amorphous InGaZnO4 of low density (4.75 g/cm³), O atom (bonded to 1 In and 2 Zn; 2.90 Å from the defect) at an O vacancy holding two H (charge 0; as two H on metals; the missing O was bonded to 1 In, 1 Ga and 1 Zn; nearest metals Ga at 2.0 Å, Zn at 2.2 Å, In at 2.2 Å, Ga at 3.0 Å and Zn at 3.7 Å) / LAK on r2SCAN geometries (remark: such values missed their lab check; a learned potential made the glass) / ¹⁷O quadrupole coupling constant (C_Q) 4.89 MHz